DFT-HSE06 gives Li_Sn in AuSnBi (space group P3m1) (1-in-9 replacement) (remark: doubtful) a density of states N(E) averaged over approximately EF ± 0.4 eV of 0.445 states/eV per atom.
DFT-r2SCAN gives Fe₆PtPdNi₄ (space group P4mm) a density of states N(E) averaged over approximately EF ± 0.4 eV of 0.678 states/eV per atom, a spin polarization around the Fermi energy of -57.26 % and a maximum spin magnetic moment on a single atom of 3.057 Bohr magnetons.
mBEEF predicts that Irᵢ[0] in Y₂IrNi₃As₄ (space group P4̄m2) (30-atom supercell) (remark: doubtful: a label or description may not fit the structure that was computed) has a density of states N(E) averaged over approximately EF ± 0.4 eV of 0.431 states/eV per atom.
DFT (LDA) gives Bᵢ[0] in CaTl₃ (space group Pm3̄m) (32-atom supercell) a density of states N(E) averaged over approximately EF ± 0.4 eV of 0.550 states/eV per atom.